Within rev-vdW-DF2, atomic H coadsorbed with 2.5 preadsorbed CN per nm² on Ru(0001) (periodic surface cell of 1.59 square nanometres) (remark: this method missed its lab check on clean surfaces) is found to have a formation energy E_f with respect to gaseous H2 of -0.58 eV.
BCl2 adsorbed on Mo(110) precovered with 23.2 B per nm² (1.12 nm² cell) was studied in rev-vdW-DF2 (remark: this method missed its lab check on clean surfaces), where its reaction energy to form it from the gases HCl, BH3 and H2 equals -2.86 eV.
SiH3SiH2 on Si-precovered Ir(111) (7.8 Si/nm²) (periodic surface cell of 1.03 square nanometres) was studied in optB88-vdW//rev-vdW-DF2 (remark: the same calculation in rev-vdW-DF2 missed its lab check on clean surfaces), where its E_f (vs. SiH4(g), H2(g)) equals -0.87 eV.
one F atom replacing one O atom in a-InGaZnO4 at a reduced density of 5.24 g/cm³ (O position with first-shell Ga at 1.86, 1.90 Å and Zn at 2.03, 2.27 Å in the undefected host, EF at the CB minimum, (1/2)F2 and (1/2)O2 as energy references) was studied in HSE06 (remark: a learned potential made the glass; not checked against measurements; one site in one model; the ion has left its site, so it's more like an interstitial near a neutral vacancy), where its energy required to form the defect in charge state -1 equals 0.58 eV.
cyclo[CCCH2CH2CCHCHCH2] adsorbed on Rh(211) was studied in RPBE//rev-vdW-DF2 (remark: the same calculation in rev-vdW-DF2 missed its lab check), where its E_f (vs. CH4(g), H2(g)) equals 10.26 eV.